{"compound": "C4H7N8NaO3", "space_group": "P-1", "system": "(001) facet, O termination above NaH", "method": "r2SCAN+rVV10", "surface energy σ [J m⁻²]": 0.30}
{"compound": "mullite-type Al5O6(BO3)", "system": "(110) facet, B termination above O", "method": "r2SCAN", "surface energy σ [J m⁻²]": 1.98}
{"compound": "double perovskite Sr2GdSbO6", "system": "(010) facet, O termination above O and SrO", "method": "r2SCAN", "surface energy σ [J m⁻²]": 1.30}
{"compound": "GeSiTe3", "space_group": "P-31m", "system": "(10-10) facet, 2 Te termination above Ge", "method": "r2SCAN+rVV10", "surface energy σ [J m⁻²]": 0.35}
{"compound": "NiAs-type MnSb", "system": "(0001) facet, a half layer of Mn termination above Sb", "method": "r2SCAN", "surface energy σ [J m⁻²]": 0.99}
{"compound": "Ti2O3", "space_group": "Immm", "system": "(011) surface, ending in O over Ti, O and Ti", "method": "r2SCAN+U", "surface energy σ [J m⁻²]": 1.01}
{"compound": "TmFeO3", "space_group": "Pnma", "system": "(001) facet, O termination above 2 O and Tm", "method": "r2SCAN+U", "surface energy σ [J m⁻²]": 1.58}
{"compound": "GdSnO", "space_group": "P4/nmm", "system": "(100) surface, ending in GdSnO over GdSnO", "method": "r2SCAN", "surface energy σ [J m⁻²]": 0.87}
{"compound": "Fe2Pd3Au", "space_group": "P4/mmm", "system": "(100) facet, a half layer of Pd termination above Fe2Au", "method": "r2SCAN", "surface energy σ [J m⁻²]": 1.67}
{"compound": "Ta6Mo5Mn", "space_group": "Immm", "system": "(101) surface, ending in half a plane of MoMn over 2 Ta", "method": "r2SCAN", "surface energy σ [J m⁻²]": 3.04}
{"compound": "ScCu2", "space_group": "I4/mmm", "system": "(110) facet, ScCu2 termination above ScCu2", "method": "r2SCAN", "surface energy σ [J m⁻²]": 1.41}
{"compound": "MoB", "space_group": "I41/amd", "system": "(101) surface, ending in Mo over B and Mo", "method": "r2SCAN", "surface energy σ [J m⁻²]": 3.67}
{"compound": "Cd2TeSe", "space_group": "R3m", "system": "(11-20) surface, ending in Cd2TeSe over Cd2TeSe", "method": "r2SCAN+rVV10", "surface energy σ [J m⁻²]": 0.38}
{"compound": "VCo3", "space_group": "Pm-3m", "system": "(111) surface, ending in VCo3 over VCo3", "method": "r2SCAN", "surface energy σ [J m⁻²]": 2.41}
{"compound": "ZnHfN2", "space_group": "I4_1/amd", "system": "(100) facet, ZnHfN2 termination above ZnHfN2", "method": "r2SCAN", "surface energy σ [J m⁻²]": 1.30}
{"compound": "BaTl2", "space_group": "P6_3/mmc", "system": "(10-10) facet, a half layer of Ba termination above Tl", "method": "r2SCAN", "surface energy σ [J m⁻²]": 0.69}
{"compound": "Sr3Ag2Al7", "space_group": "R-3m", "system": "(10-11) facet, a half layer of Sr termination above Al, Sr and Ag", "method": "r2SCAN", "surface energy σ [J m⁻²]": 0.85}
{"compound": "Mg2CdSeS2", "space_group": "Cmc2_1", "system": "(310) facet, MgCdSeS termination above MgS", "method": "r2SCAN+rVV10", "surface energy σ [J m⁻²]": 0.62}
{"compound": "Pd3(AsO4)2", "space_group": "P-1", "system": "(11-1) surface, ending in O over O and As", "method": "r2SCAN", "surface energy σ [J m⁻²]": 0.66}
{"compound": "Ag3SbSe2S2", "space_group": "C2", "system": "(001) surface, ending in half a plane of Ag over Se", "method": "r2SCAN+rVV10", "surface energy σ [J m⁻²]": 0.39}
{"compound": "AgCrHfS4", "space_group": "Imma", "system": "(110) surface, ending in half a plane of Ag over S", "method": "r2SCAN", "surface energy σ [J m⁻²]": 0.63}
{"compound": "TeSe", "space_group": "I4/mmm", "system": "(112) facet, TeSe termination above TeSe", "method": "r2SCAN+rVV10", "surface energy σ [J m⁻²]": 0.30}
{"compound": "Li3Pd", "space_group": "Fm-3m", "system": "(100) facet, a half layer of Li termination above LiPd", "method": "r2SCAN", "surface energy σ [J m⁻²]": 0.71}
{"compound": "LaVOSe2", "space_group": "C2/m", "system": "(001) surface, ending in half a plane of Se over half a plane of V, half a plane of Se and LaSe", "method": "r2SCAN", "surface energy σ [J m⁻²]": 0.54}
{"compound": "Ba5B4O10F2", "space_group": "C2/c", "system": "(10-1) facet, Ba termination above O", "method": "r2SCAN", "surface energy σ [J m⁻²]": 0.63}
{"compound": "Ca3Au2Bi2", "space_group": "Cmmm", "system": "(100) facet, Ca3Au2Bi2 termination above Ca3Au2Bi2", "method": "r2SCAN+rVV10", "surface energy σ [J m⁻²]": 1.16}
{"compound": "RhIn2", "space_group": "P4/mmm", "system": "(111) facet, RhIn2 termination above RhIn2", "method": "r2SCAN", "surface energy σ [J m⁻²]": 0.92}
{"compound": "NaCaAsO4", "space_group": "Pnma", "system": "(110) facet, 2 O termination above AsO", "method": "r2SCAN", "surface energy σ [J m⁻²]": 1.04}
{"compound": "BaCu3InS4", "space_group": "Ama2", "system": "(110) surface, ending in 3 S over CuS", "method": "r2SCAN", "surface energy σ [J m⁻²]": 0.38}
{"compound": "Ba2ZrF8", "space_group": "Pnma", "system": "(001) surface, ending in 2 F over F", "method": "r2SCAN", "surface energy σ [J m⁻²]": 0.55}
{"compound": "PtSn4", "space_group": "Ccce", "system": "(001) facet, 2 Sn termination above Pt", "method": "r2SCAN", "surface energy σ [J m⁻²]": 0.65}
{"compound": "Ba3Sn5", "space_group": "Cmcm", "system": "(110) surface, ending in Sn over Sn and 2 Ba", "method": "r2SCAN", "surface energy σ [J m⁻²]": 0.48}